Computed values

W2O3(BO3)2 in R32
functional: DD-r²SCANH with spin-orbit coupling
calculated bandgap: 3.98 eV

ordered In₀.₂₅Al₀.₇₅N in I4̄2m
functional: r²SCAN
shear modulus: 108 GPa
Young's modulus E: 272 GPa

SnZn₂Rh₄Ge (1 1 1) surface in P4/mmm
functional: r²SCAN+rVV10
surface energy σ: 1.87 J m⁻²

BiIn₁₅Mg₄ in P4/mmm
functional: r²SCAN+rVV10
cell volume per atom: 24.6 Å^3/atom

Pb₃Pd₅ in Pmmn
functional: r²SCAN
formation energy with respect to competing phases: 19 meV/atom

barium aluminum silicate in P3̄
functional: a fit to the RPA's screening (on r²SCAN's bands)
range-separation parameter: 1.35 Å⁻¹

HfTe₈ in P3̄1m
functional: r²SCAN+rVV10
shear modulus: 17 GPa
Young's modulus E: 41 GPa

SnMoW₂ (0 0 1) surface in P4/nmm
functional: r²SCAN
electron work function: 4.42 eV

TaCo₂Te₂ in Pnma
functional: r²SCAN+rVV10
energy of the lowest non-ferromagnetic order relative to the ferromagnetic state: -20 meV per magnetic atom

VP₂O₇ in P1̄
functional: r²SCAN
calculated density: 2.98 g/cc
formation energy with respect to competing phases: -14 meV/atom
cohesive energy: 5.57 eV atom⁻¹

Sn₄Pt in P3₁21
functional: r²SCAN
K0: 73 GPa

strontium tellurite in P2₁/m
functional: HSE
calculated bandgap: 3.13 eV